First-principles data

compound; symmetry; case; functional; electronic DOS in a window of about ±0.2 eV centered on the Fermi energy [states/eV per atom]; average Fermi velocity [10⁵ m/s]
CSc; No. 225; keeping the NbC lattice; rSCAN; 0.585; 6.587